Cu2O [Pn-3m], vacancy of Cu next to a vacancy of Cu, in its lowest form at each charge; DD-r2SCAN (remark: the supercell may bias an open shell's anisotropy; not checked against measurements); P_min (q = 0), lowest principal value of the elastic dipole tensor Pij (P > 0 for expansion) -15.4 eV; P2 (q = 0), elastic dipole tensor eigenvalue with P1 ≤ P2 ≤ P3 (positive for expansion) -13.7 eV; P1 in the 0 charge state (elastic dipole principal values ordered P1 ≥ P2 ≥ P3, positive for dilatation of the crystal) -13.6 eV
monoclinic HfO₂ [P2₁/c, no. 14], N_{O}, in its lowest form at each charge; DD-r2SCAN (remark: not checked against measurements); P_min (q = -1, EF at VBM), lowest principal value of the elastic dipole tensor Pij (P > 0 for expansion) 1.4 eV; P2 (principal elastic dipole components ordered P1 ≤ P2 ≤ P3, positive = expansive), q = -1, EF = E_VBM 2.5 eV; largest principal value of the elastic dipole tensor in charge state -1 with the Fermi level at the VBM (positive for lattice expansion) 6.9 eV
4H-SiC, Hᵢ-C_{Si} pair, in its lowest form at each charge; HSE06 (remark: not checked against measurements); P_min (q = 0), lowest principal value of the elastic dipole tensor Pij (P > 0 for expansion) -13.0 eV; P2 (q = 0), elastic dipole tensor eigenvalue with P1 ≤ P2 ≤ P3 (positive for expansion) -10.9 eV; P1 in the 0 charge state (elastic dipole principal values ordered P1 ≥ P2 ≥ P3, positive for dilatation of the crystal) 11.5 eV
MgO, V_{Mg}-F_{O} pair, in its lowest form at each charge; HSE06 (remark: the supercell may bias an open shell's anisotropy; not checked against measurements); P_min (q = 0), lowest principal value of the elastic dipole tensor Pij (P > 0 for expansion) -0.7 eV; P2 (q = 0), elastic dipole tensor eigenvalue with P1 ≤ P2 ≤ P3 (positive for expansion) 3.4 eV; P1 in the 0 charge state (elastic dipole principal values ordered P1 ≥ P2 ≥ P3, positive for dilatation of the crystal) 3.4 eV
α-quartz SiO₂ [P3₂21, no. 154], Hᵢ-Fᵢ pair, in its lowest form at each charge; r²SCAN (remark: the supercell may bias an open shell's anisotropy; not checked against measurements); P_min (q = +1, EF at VBM), lowest principal value of the elastic dipole tensor Pij (P > 0 for expansion) -2.7 eV; P2 (principal elastic dipole components ordered P1 ≤ P2 ≤ P3, positive = expansive), q = +1, EF = E_VBM -0.4 eV; largest principal value of the elastic dipole tensor in charge state +1 with the Fermi level at the VBM (positive for lattice expansion) 10.5 eV
B31 NiSi, V_{Si}-As_{Si} pair, in the lowest form on its migration path; RPBE (remark: not checked against measurements); P_min, lowest principal value of the elastic dipole tensor Pij (P > 0 for expansion) -4.4 eV; intermediate eigenvalue of the elastic dipole tensor (positive for lattice expansion) -2.0 eV; largest principal value of the elastic dipole tensor (positive for lattice expansion) 2.5 eV
ordered Hf₀.₅Zr₀.₅O₂ [Pc, no. 7], Nᵢ, an ordered alloy, in the lowest form on its migration path; HSE06 (remark: a rival form or path lies close; not checked against measurements); P_min (q = +3, EF at VBM), lowest principal value of the elastic dipole tensor Pij (P > 0 for expansion) 6.8 eV; P2 (principal elastic dipole components ordered P1 ≤ P2 ≤ P3, positive = expansive), q = +3, EF = E_VBM 16.0 eV; largest principal value of the elastic dipole tensor in charge state +3 with the Fermi level at the VBM (positive for lattice expansion) 17.9 eV
ZrSiO₄ [I4₁/amd, no. 141], N_{O}, in its lowest form at each charge; r²SCAN (remark: the supercell may bias an open shell's anisotropy; not checked against measurements); P_min (q = 0), lowest principal value of the elastic dipole tensor Pij (P > 0 for expansion) 1.3 eV; P2 (q = 0), elastic dipole tensor eigenvalue with P1 ≤ P2 ≤ P3 (positive for expansion) 3.4 eV; P1 in the 0 charge state (elastic dipole principal values ordered P1 ≥ P2 ≥ P3, positive for dilatation of the crystal) 6.6 eV
InGaZnO₄ [P2/m, no. 10], V_{Zn}-Ga_{Zn} pair, with its cations ordered, in its lowest form at each charge; r²SCAN (remark: not checked against measurements); P_min (q = -1, EF at VBM), lowest principal value of the elastic dipole tensor Pij (P > 0 for expansion) -6.7 eV; P2 (principal elastic dipole components ordered P1 ≤ P2 ≤ P3, positive = expansive), q = -1, EF = E_VBM -2.9 eV; largest principal value of the elastic dipole tensor in charge state -1 with the Fermi level at the VBM (positive for lattice expansion) -1.9 eV
bixbyite In₂O₃ [Ia-3, no. 206], Bi_{In}, in its lowest form at each charge; HSE06 (remark: not checked against measurements); P_min (q = 0), lowest principal value of the elastic dipole tensor Pij (P > 0 for expansion) 8.3 eV; P2 (q = 0), elastic dipole tensor eigenvalue with P1 ≤ P2 ≤ P3 (positive for expansion) 10.4 eV; P1 in the 0 charge state (elastic dipole principal values ordered P1 ≥ P2 ≥ P3, positive for dilatation of the crystal) 11.7 eV
zincblende BN, V_{B}, in its lowest form at each charge; HSE06 (remark: not checked against measurements); P_min (q = -1, EF at VBM), lowest principal value of the elastic dipole tensor Pij (P > 0 for expansion) 1.2 eV; P2 (principal elastic dipole components ordered P1 ≤ P2 ≤ P3, positive = expansive), q = -1, EF = E_VBM 1.8 eV; largest principal value of the elastic dipole tensor in charge state -1 with the Fermi level at the VBM (positive for lattice expansion) 9.6 eV
diamond cubic Si [Fd-3m], B on Si's site next to Ga on Si's site, in its lowest form at each charge; r²SCAN; P_min (q = -1, EF at VBM), lowest principal value of the elastic dipole tensor Pij (P > 0 for expansion) -12.1 eV; P2 (principal elastic dipole components ordered P1 ≤ P2 ≤ P3, positive = expansive), q = -1, EF = E_VBM -6.4 eV; largest principal value of the elastic dipole tensor in charge state -1 with the Fermi level at the VBM (positive for lattice expansion) -6.4 eV
baddeleyite (ZrO₂), Si_{Zr}, in its lowest form at each charge; r²SCAN (remark: not checked against measurements); P_min (q = 0), lowest principal value of the elastic dipole tensor Pij (P > 0 for expansion) -5.3 eV; P2 (q = 0), elastic dipole tensor eigenvalue with P1 ≤ P2 ≤ P3 (positive for expansion) 0.6 eV; P1 in the 0 charge state (elastic dipole principal values ordered P1 ≥ P2 ≥ P3, positive for dilatation of the crystal) 10.0 eV
alpha-Al₂O₃ [R-3c, no. 167], Hᵢ-C_{O} pair, in its lowest form at each charge; r²SCAN (remark: not checked against measurements); P_min (q = +1, EF at VBM), lowest principal value of the elastic dipole tensor Pij (P > 0 for expansion) 3.7 eV; P2 (principal elastic dipole components ordered P1 ≤ P2 ≤ P3, positive = expansive), q = +1, EF = E_VBM 7.9 eV; largest principal value of the elastic dipole tensor in charge state +1 with the Fermi level at the VBM (positive for lattice expansion) 23.5 eV
AlN, Hᵢ-Mg_{Al} pair, in its lowest form at each charge; DD-r2SCAN (remark: not checked against measurements); P_min (q = +1, EF at VBM), lowest principal value of the elastic dipole tensor Pij (P > 0 for expansion) 6.7 eV; P2 (principal elastic dipole components ordered P1 ≤ P2 ≤ P3, positive = expansive), q = +1, EF = E_VBM 10.7 eV; largest principal value of the elastic dipole tensor in charge state +1 with the Fermi level at the VBM (positive for lattice expansion) 13.0 eV
ZnO, V_{Zn}-Al_{Zn} pair, in its lowest form at each charge; HSE06 (remark: not checked against measurements); P_min (q = -1, EF at VBM), lowest principal value of the elastic dipole tensor Pij (P > 0 for expansion) -3.3 eV; P2 (principal elastic dipole components ordered P1 ≤ P2 ≤ P3, positive = expansive), q = -1, EF = E_VBM -2.8 eV; largest principal value of the elastic dipole tensor in charge state -1 with the Fermi level at the VBM (positive for lattice expansion) -1.3 eV
anatase TiO₂, Mn_{Ti}, in its lowest form at each charge; r²SCAN (remark: the supercell may bias an open shell's anisotropy; not checked against measurements); P_min (q = 0), lowest principal value of the elastic dipole tensor Pij (P > 0 for expansion) -4.9 eV; P2 (q = 0), elastic dipole tensor eigenvalue with P1 ≤ P2 ≤ P3 (positive for expansion) -4.3 eV; P1 in the 0 charge state (elastic dipole principal values ordered P1 ≥ P2 ≥ P3, positive for dilatation of the crystal) -4.3 eV
HfSiO₄ [I4₁/amd, no. 141], V_{Si}-P_{Si} pair, in its lowest form at each charge; DD-r2SCAN (remark: the supercell may bias an open shell's anisotropy; not checked against measurements); P_min (q = 0), lowest principal value of the elastic dipole tensor Pij (P > 0 for expansion) -10.1 eV; P2 (q = 0), elastic dipole tensor eigenvalue with P1 ≤ P2 ≤ P3 (positive for expansion) 4.0 eV; P1 in the 0 charge state (elastic dipole principal values ordered P1 ≥ P2 ≥ P3, positive for dilatation of the crystal) 8.9 eV
L12 Al₃Sc [Pm-3m, no. 221], Rh_{Sc}; RPBE (remark: not checked against measurements); P_min, lowest principal value of the elastic dipole tensor Pij (P > 0 for expansion) -3.4 eV; intermediate eigenvalue of the elastic dipole tensor (positive for lattice expansion) -3.4 eV; largest principal value of the elastic dipole tensor (positive for lattice expansion) 1.7 eV
WC-type TaN, Hf_{Ta}; RPBE (remark: a doubtful electronic state; not checked against measurements); P_min, lowest principal value of the elastic dipole tensor Pij (P > 0 for expansion) 4.9 eV; intermediate eigenvalue of the elastic dipole tensor (positive for lattice expansion) 5.2 eV; largest principal value of the elastic dipole tensor (positive for lattice expansion) 5.2 eV
hcp Ru [P63/mmc], Zr on Ru's site next to a vacancy of Ru, in the lowest form on its migration path; PBEsol (remark: a rival form or path lies close; this method missed its lab check); P_min, lowest principal value of the elastic dipole tensor Pij (P > 0 for expansion) 0.1 eV; intermediate eigenvalue of the elastic dipole tensor (positive for lattice expansion) 3.0 eV; largest principal value of the elastic dipole tensor (positive for lattice expansion) 10.4 eV
fluorite-type CoSi2 [Fm-3m], Hf on Co's site; RPBE (remark: not checked against measurements); P_min, lowest principal value of the elastic dipole tensor Pij (P > 0 for expansion) 5.8 eV; intermediate eigenvalue of the elastic dipole tensor (positive for lattice expansion) 24.4 eV; largest principal value of the elastic dipole tensor (positive for lattice expansion) 24.4 eV
zinc-blende SiGe [F-43m], interstitial P, an ordered alloy, in the lowest form on its migration path; HSE06 (remark: a rival form or path lies close; not checked against measurements); P_min (q = +1, EF at VBM), lowest principal value of the elastic dipole tensor Pij (P > 0 for expansion) 6.5 eV; P2 (principal elastic dipole components ordered P1 ≤ P2 ≤ P3, positive = expansive), q = +1, EF = E_VBM 10.0 eV; largest principal value of the elastic dipole tensor in charge state +1 with the Fermi level at the VBM (positive for lattice expansion) 18.9 eV
GaAs, V_{As}-C_{As} pair, in its lowest form at each charge; HSE06; P_min (q = 0), lowest principal value of the elastic dipole tensor Pij (P > 0 for expansion) -23.8 eV; P2 (q = 0), elastic dipole tensor eigenvalue with P1 ≤ P2 ≤ P3 (positive for expansion) -13.9 eV; P1 in the 0 charge state (elastic dipole principal values ordered P1 ≥ P2 ≥ P3, positive for dilatation of the crystal) -9.9 eV
GaN, Irᵢ, in its lowest form at each charge; DD-r2SCAN (remark: not checked against measurements); P_min (q = +3, EF at VBM), lowest principal value of the elastic dipole tensor Pij (P > 0 for expansion) 9.8 eV; P2 (principal elastic dipole components ordered P1 ≤ P2 ≤ P3, positive = expansive), q = +3, EF = E_VBM 26.7 eV; largest principal value of the elastic dipole tensor in charge state +3 with the Fermi level at the VBM (positive for lattice expansion) 26.7 eV
bixbyite Y₂O₃, Hᵢ, in the lowest form on its migration path; PBEsol (remark: not checked against measurements); P_min (q = +1, EF at VBM), lowest principal value of the elastic dipole tensor Pij (P > 0 for expansion) 0.0 eV; P2 (principal elastic dipole components ordered P1 ≤ P2 ≤ P3, positive = expansive), q = +1, EF = E_VBM 2.3 eV; largest principal value of the elastic dipole tensor in charge state +1 with the Fermi level at the VBM (positive for lattice expansion) 4.7 eV
Ir, V_{Ir}-Ti_{Ir} pair, in the lowest form on its migration path; r²SCAN (remark: a rival form or path lies close; the same calculation in PBEsol missed its lab check); P_min, lowest principal value of the elastic dipole tensor Pij (P > 0 for expansion) -12.8 eV; intermediate eigenvalue of the elastic dipole tensor (positive for lattice expansion) -10.4 eV; largest principal value of the elastic dipole tensor (positive for lattice expansion) -9.6 eV
tetragonal MoSi₂, In_{Mo}; PBEsol (remark: not checked against measurements); P_min, lowest principal value of the elastic dipole tensor Pij (P > 0 for expansion) 9.5 eV; intermediate eigenvalue of the elastic dipole tensor (positive for lattice expansion) 17.4 eV; largest principal value of the elastic dipole tensor (positive for lattice expansion) 17.4 eV
theta-CuAl₂, Co_{Cu}; r²SCAN (remark: not checked against measurements); P_min, lowest principal value of the elastic dipole tensor Pij (P > 0 for expansion) -3.6 eV; intermediate eigenvalue of the elastic dipole tensor (positive for lattice expansion) -2.0 eV; largest principal value of the elastic dipole tensor (positive for lattice expansion) -2.0 eV
B20 CoSi, S_{Co}; PBEsol (remark: not checked against measurements); P_min, lowest principal value of the elastic dipole tensor Pij (P > 0 for expansion) 10.3 eV; intermediate eigenvalue of the elastic dipole tensor (positive for lattice expansion) 13.6 eV; largest principal value of the elastic dipole tensor (positive for lattice expansion) 16.6 eV
tetragonal rutile SnO₂, Mg_{Sn}, in its lowest form at each charge; HSE06 (remark: the supercell may bias an open shell's anisotropy; not checked against measurements); P_min (q = -1, EF at VBM), lowest principal value of the elastic dipole tensor Pij (P > 0 for expansion) 0.3 eV; P2 (principal elastic dipole components ordered P1 ≤ P2 ≤ P3, positive = expansive), q = -1, EF = E_VBM 1.2 eV; largest principal value of the elastic dipole tensor in charge state -1 with the Fermi level at the VBM (positive for lattice expansion) 5.0 eV
beta-Ga₂O₃, V_{O}-C_{O} pair, in its lowest form at each charge; DD-r2SCAN (remark: not checked against measurements); P_min (q = 0), lowest principal value of the elastic dipole tensor Pij (P > 0 for expansion) 10.8 eV; P2 (q = 0), elastic dipole tensor eigenvalue with P1 ≤ P2 ≤ P3 (positive for expansion) 11.0 eV; P1 in the 0 charge state (elastic dipole principal values ordered P1 ≥ P2 ≥ P3, positive for dilatation of the crystal) 13.9 eV